DFT results

| Compound | experimental value | Method | Remark | Result |
|---|---|---|---|---|
| film of a-Hf0.6Zr0.4O2 on GaAs | - | r2SCAN | a learned potential made the glass; this method failed its lab check | insulator density 7.466 g/cc; ε_inf (insulator) 4.256 |
| hexagonal Pd2Si(11-21)/hexagonal AlN(11-20) interface | - | r²SCAN+rVV10 | this method failed a lab check: work of separation | interfacial work of separation 2.04 J/m² |
| WTeS/PdSe2 van der Waals heterostructure | - | r²SCAN+rVV10 | - | E_bind 15.96 meV Å⁻²; d_int 3.244 angstrom; interlayer dipole step 0.024 eV |
| crystalline HfZrC2/a-Al2O3 stack, with 2 O/nm² at the interface | - | r²SCAN with HSE06 band edges | a learned potential made the glass; doubtful | φ_Bp 4.617 eV |
| Zn0.5625Cd0.4375S0.125Se0.875–Zn0.875Mg0.125S0.3125Te0.6875 heterointerface (substrate: InP(001)) | - | HSE06 with spin–orbit coupling | - | conduction band offset (Zn0.875Mg0.125S0.3125Te0.6875 relative to Zn0.5625Cd0.4375S0.125Se0.875) 0.649 eV; valence band offset (Zn0.5625Cd0.4375S0.125Se0.875 relative to Zn0.875Mg0.125S0.3125Te0.6875) -0.629 eV; calculated E_g(Zn0.5625Cd0.4375S0.125Se0.875) 1.812 eV; calculated E_g(Zn0.875Mg0.125S0.3125Te0.6875) 1.832 eV |
| tetragonal KAlF4(001) covered by hexagonal WC(11-20) | - | r²SCAN+rVV10 with HSE06 band edges | this method failed a lab check: a barrier's change between two metals on one substrate | φ_Bn 4.70 eV; φ_Bp 4.99 eV |
| tetragonal Ca2ZnN2(001)/rhombohedral Sb2Te2Se(0001) interface | - | r²SCAN+rVV10 | - | interfacial work of separation 0.53 J/m²; shortest interatomic distance across the interface 3.27 angstrom; dipole potential step across the interface -1.99 eV |
| bcc Li(110)/trigonal Si3N4(10-10) interface | - | r²SCAN+rVV10 | - | shortest interatomic distance across the interface 1.94 angstrom; dipole potential step across the interface 0.00 eV |
| Fdd2 PtF4(110) on I4/m Ga2Te5(100) | - | r²SCAN+rVV10 with HSE06 band edges | - | valence band offset (PtF4 relative to Ga2Te5) -1.03 eV; conduction band offset (PtF4 relative to Ga2Te5) 0.78 eV |
| film of a-Ga2Si2O7 on Si | - | r2SCAN | a learned potential made the glass; this method failed its lab check | insulator density 3.171 g/cc; ε_inf (insulator) 2.478 |
| monoclinic HfZrO4(001) [ferroelectric hafnia (100)] covered by monoclinic NbSb2(20-1) | - | r²SCAN+rVV10 with HSE06 band edges | this method failed a lab check: a barrier's change between two metals on one substrate | φ_Bn 1.85 eV; φ_Bp 3.87 eV |
| La(001) deposited on CrB-type YSi(010) | - | r²SCAN+rVV10 | this method failed its lab check | interfacial work of separation 1.66 J/m²; metal–substrate work of adhesion W_a (not exceeding 2σ_metal) 1.66 J/m²; contact angle (CA) 12 ° |
| Co(0001) deposited on wolframite-type MgWO4(010) | - | r²SCAN+rVV10 | this method failed a lab check: a work of adhesion's change between two substrates | interfacial work of separation 0.80 J/m²; metal–substrate work of adhesion W_a (not exceeding 2σ_metal) 0.80 J/m²; contact angle (CA) 133 ° |
| Au(111) deposited on wurtzite-type AlN(10−10) | - | r²SCAN+rVV10 | this method failed its lab check | interfacial work of separation 1.86 J/m²; metal–substrate work of adhesion W_a (not exceeding 2σ_metal) 1.86 J/m² |
| Ru(0001) on PtSi(210) (MnP structure) | - | r²SCAN+rVV10 | - | metal–substrate distance 1.62 angstrom |
| InAs–GaSb heterointerface (substrate: InAs(110)) | the interface of GaSb with InAs: conduction band offset 0.92 eV (in size), valence band offset 0.5 eV (GaSb's edge is the higher) | HSE06 with spin–orbit coupling | - | conduction band offset (GaSb relative to InAs) 0.948 eV; valence band offset (InAs relative to GaSb) -0.629 eV; calculated E_g(InAs) 0.300 eV; calculated E_g(GaSb) 0.619 eV |
| NbZn3 deposited on AlGaAs2(001) | - | r2SCAN | - | interface energy 1.08 J/m² |
| Nb6C5 deposited on BeTe(110) | - | r²SCAN with HSE06 band edges | this method failed its lab check | φ_Bn 1.69 eV; φ_Bp 0.72 eV |
| InSe/HfS2 van der Waals heterostructure | - | r²SCAN+rVV10 with HSE06 band edges | - | conduction band offset (InSe relative to HfS2) 0.771 eV |
| TaSi2 deposited on SiGe(100) | - | r²SCAN with HSE06 band edges | - | φ_Bn 0.72 eV; φ_Bp 0.31 eV |
| NbPt2 on F-terminated diamond(110) | - | r2SCAN | - | interface energy -2.11 J/m² |
| rhombohedral Y2C(0001)/trigonal CuScS2(11-20) interface | - | r²SCAN+rVV10 | this method failed a lab check: work of separation | interfacial work of separation 1.83 J/m² |
| cubic GaSb(110)/tetragonal InGaAs2(112) [zincblende (110)] interface, lattice match 2 | - | r²SCAN+rVV10 | - | interfacial work of separation 1.43 J/m²; shortest interatomic distance across the interface 2.44 angstrom; potential energy step across the interfacial dipole layer -0.05 eV |
| crystalline HfScN2/a-HfSiO4 stack, with 4.5 O/nm² at the interface | - | r2SCAN | a learned potential made the glass; this method failed its lab check | effective workfunction Φ_eff 4.661 eV |
| C15 NdMg2(100)/cubic YSe(100) interface | - | r²SCAN+rVV10 | - | interfacial work of separation 1.03 J/m²; shortest interatomic distance across the interface 2.88 angstrom; V_CPD 0.38 eV |
| cubic GaAs(110) deposited on cubic Ge(110), lattice match 2 | the interface of Ge with GaAs: valence band offset 0.56 eV (in size), conduction band offset 0.27 eV (in size) | r²SCAN+rVV10 with HSE06 band edges | this method missed its lab check | valence band offset (GaAs relative to Ge) -0.60 eV; conduction band offset (GaAs relative to Ge) 0.03 eV |
| crystalline AgTi/a-HfO2 stack | - | r2SCAN | a learned potential made the glass; this method failed its lab check | effective workfunction Φ_eff 3.710 eV |
| tetragonal CdZnTe2(100) [zincblende (110)] deposited on tetragonal ScVO4(100) | - | r²SCAN+rVV10 with HSE06 band edges | - | valence band offset (CdZnTe2 relative to ScVO4) 3.59 eV; conduction band offset (CdZnTe2 relative to ScVO4) 0.98 eV |
| ZnSe–Cd0.5625Zn0.4375S heterointerface (substrate: ZnSe(001)) | - | HSE06 with spin–orbit coupling | - | conduction band offset (Cd0.5625Zn0.4375S relative to ZnSe) -0.453 eV; valence band offset (ZnSe relative to Cd0.5625Zn0.4375S) 0.643 eV; calculated E_g(ZnSe) 2.323 eV; calculated E_g(Cd0.5625Zn0.4375S) 2.514 eV |
| cubic PbS(111)/rhombohedral NiTiO3(0001) interface | - | r²SCAN+rVV10 | - | interfacial work of separation 0.87 J/m²; shortest interatomic distance across the interface 2.29 angstrom; dipole potential step across the interface -0.41 eV |
| Si0.09375Ge0.90625/In0.4375Al0.5625P on Ge(110) | - | HSE06 with spin–orbit coupling | - | valence band offset (Si0.09375Ge0.90625 relative to In0.4375Al0.5625P) 1.345 eV; calculated E_g(Si0.09375Ge0.90625) 0.749 eV; calculated E_g(In0.4375Al0.5625P) 2.196 eV |
| cubic AlP(110) deposited on tetragonal CuGaSe2(110) | - | r²SCAN+rVV10 with HSE06 band edges | - | valence band offset (AlP relative to CuGaSe2) -0.74 eV |